Calculated properties

With r2SCAN+rVV10 with HSE06 band edges, we obtain for a ScAl3 (111)/TeO2 (101) stack (remark: this method failed a lab check: a barrier's change between two metals on one substrate) an electron Schottky barrier of 0.41 eV and a hole Schottky barrier of 3.71 eV.
Calculations on Ni3Ge on Si(111) with r2SCAN with HSE06 band edges yield an electron Schottky barrier of 0.60 eV and a hole Schottky barrier of 0.52 eV.
Calculations on the Ge (110)/PtGe interface with r2SCAN with HSE06 band edges yield an electron Schottky barrier of 0.68 eV and a hole Schottky barrier of -0.03 eV.
Calculations on a Bi3Se4 (0001)/SiSe2 (100) stack with r2SCAN+rVV10 with HSE06 band edges (remark: this method failed a lab check: a barrier's change between two metals on one substrate) yield an electron Schottky barrier of 1.01 eV and a hole Schottky barrier of 1.65 eV.
Calculations on a Ta2B (101)/CuSbS2 (001) stack with r2SCAN+rVV10 with HSE06 band edges (remark: this method failed a lab check: a barrier's change between two metals on one substrate) yield an electron Schottky barrier of 0.59 eV and a hole Schottky barrier of 1.05 eV.
Calculations on a Th (100)/In4Se3 (100) stack with r2SCAN+rVV10 with HSE06 band edges (remark: this method failed a lab check: a barrier's change between two metals on one substrate) yield an electron Schottky barrier of -0.19 eV and a hole Schottky barrier of 0.81 eV.
Calculations on Cmcm CaAg(010) on P21/c As2Se3(010) with r2SCAN+rVV10 with HSE06 band edges (remark: this method failed a lab check: a barrier's change between two metals on one substrate) yield an electron Schottky barrier of 0.98 eV and a hole Schottky barrier of 0.99 eV.
With r2SCAN+rVV10 with HSE06 band edges, we obtain for a HfSiS (001)/Sc2O3 (100) stack (remark: this method failed a lab check: a barrier's change between two metals on one substrate) an electron Schottky barrier of 2.02 eV and a hole Schottky barrier of 3.66 eV.
Calculations on the Ag (100)/ML phosphorene junction with r2SCAN+rVV10 with HSE06 band edges (remark: this method failed a lab check: a barrier's change between two contacts, against spectra) yield an electron Schottky barrier of 0.342 eV and a hole Schottky barrier of 1.175 eV.
Calculations on the ZnO (10-10)/Be4B interface with r2SCAN with HSE06 band edges (remark: this method failed its lab check) yield an electron Schottky barrier of -0.35 eV and a hole Schottky barrier of 2.85 eV.
Calculations on monolayer GaS on WSi2(110) with r2SCAN+rVV10 with HSE06 band edges (remark: this method failed a lab check: a barrier's change between two contacts, against spectra) yield an electron Schottky barrier of 0.639 eV and a hole Schottky barrier of 2.635 eV.
Calculations on the AlN (10-10)/IrO2 interface with r2SCAN with HSE06 band edges (remark: this method failed its lab check) yield an electron Schottky barrier of 3.29 eV and a hole Schottky barrier of 2.32 eV.
With r2SCAN+rVV10 with HSE06 band edges, we obtain for Fm-3m PtSn2(111) on P4mm PbTiO3(210) (remark: this method failed a lab check: a barrier's change between two metals on one substrate) an electron Schottky barrier of 0.58 eV and a hole Schottky barrier of 2.27 eV.
With r2SCAN+rVV10 with HSE06 band edges, we obtain for a Ni2Si (001)/SiO2 (001) (P41212) stack (remark: this method failed a lab check: a barrier's change between two metals on one substrate) an electron Schottky barrier of 3.47 eV and a hole Schottky barrier of 4.09 eV.
Calculations on a CuTe (001)/LiH (100) stack with r2SCAN+rVV10 with HSE06 band edges (remark: this method failed a lab check: a barrier's change between two metals on one substrate) yield an electron Schottky barrier of 3.30 eV and a hole Schottky barrier of 0.66 eV.
With r2SCAN+rVV10 with HSE06 band edges, we obtain for a Pt3Ge (101)/Sr2Sn (100) stack (remark: this method failed a lab check: a barrier's change between two metals on one substrate) an electron Schottky barrier of 0.52 eV and a hole Schottky barrier of 0.01 eV.